Simulation summary

compound	functional	binding energy per atom relative to free atoms [eV atom⁻¹]	experiment
2H-tin disulfide	r2SCAN+rVV10	3.73	cohesive energy 3.49 eV per atom (heats of formation)